Computed values

ωB97M-V//ωB97X-D3(BJ) run on the gas-phase dissociation nPrSH⁻ (in loosely held pieces) → nPr⁻ + SH, parent molecule: 1-propanethiol (remark: not checked against measurements; the ion is at best metastable) finished: ΔE of dissociation at 0 K = 2.56 eV
ωB97M-V//ωB97X-D3(BJ) run on the gas-phase dissociation SiF3(dmae)⁺ (rearranged) → SiF3 + dmae⁺ (rearranged), dmae: 2-dimethylaminoethoxo (remark: not checked against measurements) finished: ΔE of dissociation at 0 K = 2.42 eV
ωB97M-V//ωB97X-D3(BJ) run on F⁻ + WH dissociation channel of isolated WHF⁻ (remark: not checked against measurements; a ground state's spin is unsure) finished: ΔE of dissociation at 0 K = 3.63 eV
ωB97M-V//ωB97X-D3(BJ) run on the gas-phase dissociation CaF2⁺ → CaF + F⁺ (remark: not checked against measurements) finished: ΔE of dissociation at 0 K = 12.58 eV